Computed values

Crystal	Symmetry	Functional	Largest atomic moment [μB]	Magnetisation [T]	Lead of parallel spins over the best other order [meV per magnetic atom]
FeAs$_2$S$_4$	Pnma	r2SCAN meta-GGA	3.36	0.00	-22